r²SCAN+D3(BJ)-ATM gives an Al_Be center in As1 Be1 P1 Sn1 (space group No. 9) (substituted fraction x = 1/8) a substitution energy of 0.48 eV. PBEsol predicts that a Si_As center (site 1 of 4) in ordered Ga₀.₈₇₅Al₀.₁₂₅As (space group No. 35) (substituted fraction x = 1/16) (remark: doubtful) has a substitution energy of 1.20 eV. MACE-MPA-0 (machine-learned potential) predicts that a P_Ge center (site 2 of 7) in ordered Sn₀.₁₈₇₅Ge₀.₄₃₇₅Si₀.₃₇₅ (space group No. 8) (substituted fraction x = 1/14) has a substitution energy of -0.15 eV. PBEsol predicts that Mn substituting for W in hexagonal WC (space group P-6m2) (1 in 18) has a substitution energy of 1.06 eV. PET-OMAD-S (machine-learned potential) gives a Lu_Pt center in fluorite-type PtAl₂ (space group No. 225) (substituted fraction x = 1/16) a substitution energy of 2.92 eV. GAM gives a Fe_Cr center in Al1 Cr6 P1 (space group No. 200) (substituted fraction x = 1/24) a substitution energy of 0.88 eV. PET-OMat-S (machine-learned potential) predicts that a Cl_N center in rock-salt HfN (substituted fraction x = 1/27) has a substitution energy of 4.88 eV. r²SCAN+SOC gives a Zn_Ag center in Ag1 Cu2 Ni3 Sn2 (space group No. 115) (substituted fraction x = 1/4) a substitution energy of -0.36 eV.